Computed values

HfSnPtSe6, Pb substituting for Sn in a sheet, 1 in 4 | HSE06 | calculated widest gap near the Fermi level 1.040 eV | calculated gap between filled and empty levels 1.040 eV
Sb<sub>3</sub>Te<sub>2</sub> (R-3m) | r2SCAN | density of states within about 0.2 eV of the Fermi level 0.523 states/eV per atom
Pt<sub>3</sub>In<sub>8</sub>Ga(111) surface (Pm-3m), 3.7 Å slab | MACE-MPA-0 (machine-learned potential) | surface energy 0.59 J/m2
Al<sub>2</sub>Si<sub>2</sub>P<sub>3</sub>Br<sub>3</sub> (P31m), freestanding sheet, 1-layer slab | evGW0@r2SCAN | calculated band gap 4.46 eV
SrAu<sub>2</sub>Zn<sub>2</sub> (I4/mmm) | MACE-MPA-0 (machine-learned potential) | bulk modulus 58 GPa
Bi<sub>2</sub>VSbO<sub>8</sub> (I-4) | PBEsol+U | calculated band gap 2.18 eV
MoCl<sub>3</sub>Br (Immm) | HSE06 (remark: doubtful: it includes the strain energy of another functional's geometry) | formation energy -0.83 eV/atom
InPd<sub>2</sub>SnBi (C2/m) | PBEsol | bulk modulus 90 GPa
Sr<sub>2</sub>Rh(311) surface (Fm-3m), 10.9 Å slab | SCAN+rVV10 (remark: doubtful: the cells may differ in a second way, such as a distortion that only some of them made, so their differences needn't come from the stated change) | work function 2.55 eV
GaAs, Ti incorporated on the Ga sublattice, 1 in every 16 substituted | r2SCAN | lattice constant a 5.684 Å | mean distance from the doped site to its 4 nearest neighbours 2.505 Å | change in volume per atom 0.780 %
TaWMo<sub>14</sub> (P4/mmm), neutral Ta-on-Mo antisite (site 5 of 5), 32 atoms per supercell, pure elements as reference | r2SCAN-L (remark: doubtful: it includes the strain energy of another functional's geometry) | formation energy -0.36 eV
Pb4SSeTe2 (C2/m, monoclinic), (010) surface, 8.8 Å film | PBEsol | electron affinity 3.78 eV
LaCoBC (P4/nmm) | HISS | density of states within about 0.4 eV of the Fermi level 0.370 states/eV per atom | spin polarisation near the Fermi level -53.30 % | largest spin moment on one atom 1.785 μB
Pd<sub>6</sub>Pt<sub>2</sub>ZnCd<sub>3</sub> (I4mm) | HSEsol | calculated band gap 0.00 eV
La<sub>3</sub>Si<sub>2</sub>C<sub>2</sub>(100) surface (I4/mmm), 7.6 Å slab | HSE06 (remark: doubtful: it includes the strain energy of another functional's geometry) | surface energy 1.15 J/m2
Nb<sub>4</sub>Co<sub>5</sub>Sb<sub>5</sub> (I-4), Ti incorporated on the Nb sublattice, 1 in every 8 substituted | PBEsol (remark: doubtful) | net spin moment of the cell 0.300 μB | largest spin moment on one atom 0.032 μB